Calculated properties

DFT-r2SCAN predicts that Rh8Pt2Al (C2/m) has a zz component of the Pt electric-field-gradient tensor in its principal axis system of -1.90 ×10²¹ V/m² and an electric field gradient asymmetry η at the platinum nucleus of 0.39.
DFT-r2SCAN gives Sc4Co3Pt (Pmmm) a zz component of the Pt electric-field-gradient tensor in its principal axis system of 16.2 ×10²¹ V/m² and an electric field gradient asymmetry η at the platinum nucleus of 0.20.
DFT-r2SCAN gives Ru3PtAl4 (R-3m) a zz component of the Pt electric-field-gradient tensor in its principal axis system of 3.64 ×10²¹ V/m² and an electric field gradient asymmetry η at the platinum nucleus of 0.00.
DFT-r2SCAN gives Rh3Ir2Pd (P4/mmm) a zz component of the Ir electric-field-gradient tensor in its principal axis system of 0.06 ×10²¹ V/m², an electric field gradient asymmetry η at the iridium nucleus of 0.00, an absolute value of the nuclear quadrupole coupling constant of iridium of 1.12 MHz and a highest Ir NQR frequency of 0.558 MHz.
DFT-r2SCAN gives Gd2AuGe (Amm2) a zz component of the Au electric-field-gradient tensor in its principal axis system of 20.4 ×10²¹ V/m², an electric field gradient asymmetry η at the gold nucleus of 0.66, an absolute value of the nuclear quadrupole coupling constant of gold of 270 MHz and a highest Au NQR frequency of 144 MHz.
DFT-r2SCAN predicts that Ni2RhIr2 (C2/m) has a zz component of the Ir electric-field-gradient tensor in its principal axis system of 2.93 ×10²¹ V/m², an electric field gradient asymmetry η at the iridium nucleus of 0.91, an absolute value of the nuclear quadrupole coupling constant of iridium of 57.8 MHz and a highest Ir NQR frequency of 32.6 MHz.
DFT-r2SCAN predicts that LiAc4AuO8 (Cmmm) has a zz component of the Au electric-field-gradient tensor in its principal axis system of 21.2 ×10²¹ V/m² and an electric field gradient asymmetry η at the gold nucleus of 0.01.
DFT-r2SCAN predicts that Co2AuZn3 (Cmmm) has a zz component of the Co electric-field-gradient tensor in its principal axis system of 1.68 ×10²¹ V/m², a highest Co NQR frequency of 3.28 MHz, a zz component of the Au electric-field-gradient tensor in its principal axis system of 19.3 ×10²¹ V/m² and an electric field gradient asymmetry η at the gold nucleus of 0.20.
DFT-r2SCAN gives Sc6PtSn2 (P-62m) a zz component of the Pt electric-field-gradient tensor in its principal axis system of 35.5 ×10²¹ V/m² and an electric field gradient asymmetry η at the platinum nucleus of 0.00.
r2SCAN+rVV10 gives La2AuAlTe5 (Cmc21) a zz component of the Au electric-field-gradient tensor in its principal axis system of 22.6 ×10²¹ V/m², an electric field gradient asymmetry η at the gold nucleus of 0.20, an absolute value of the nuclear quadrupole coupling constant of gold of 299 MHz and a highest Au NQR frequency of 150 MHz.
DFT-r2SCAN predicts that Ca2Au2Zn3 (C2/m) has a zz component of the Au electric-field-gradient tensor in its principal axis system of 18.5 ×10²¹ V/m² and an electric field gradient asymmetry η at the gold nucleus of 0.22.
r2SCAN+U gives BiCuIrO6 (Pc) a zz component of the Ir electric-field-gradient tensor in its principal axis system of 15.3 ×10²¹ V/m², an electric field gradient asymmetry η at the iridium nucleus of 0.72, an absolute value of the nuclear quadrupole coupling constant of iridium of 302 MHz and a highest Ir NQR frequency of 163 MHz.
DFT-r2SCAN predicts that Co2RhIr3 (R-3m) has a zz component of the Ir electric-field-gradient tensor in its principal axis system of -1.99 ×10²¹ V/m², an electric field gradient asymmetry η at the iridium nucleus of 0.53, an absolute value of the nuclear quadrupole coupling constant of iridium of 39.2 MHz and a highest Ir NQR frequency of 20.5 MHz.
DFT-r2SCAN gives Ca4AuN2 (Cmcm) a zz component of the Au electric-field-gradient tensor in its principal axis system of 19.9 ×10²¹ V/m², an electric field gradient asymmetry η at the gold nucleus of 0.79, an absolute value of the nuclear quadrupole coupling constant of gold of 263 MHz and a highest Au NQR frequency of 144 MHz.
DFT-r2SCAN predicts that Tl2U3OsO12 (Cm) has a zz component of the Os electric-field-gradient tensor in its principal axis system of 1.37 ×10²¹ V/m², an electric field gradient asymmetry η at the osmium nucleus of 0.59, an absolute value of the nuclear quadrupole coupling constant of osmium of 28.4 MHz and a highest Os NQR frequency of 15.0 MHz.
DFT-r2SCAN gives Ni4IrSn (C2/m) a zz component of the Ir electric-field-gradient tensor in its principal axis system of 2.96 ×10²¹ V/m², an electric field gradient asymmetry η at the iridium nucleus of 0.74, an absolute value of the nuclear quadrupole coupling constant of iridium of 58.3 MHz and a highest Ir NQR frequency of 31.7 MHz.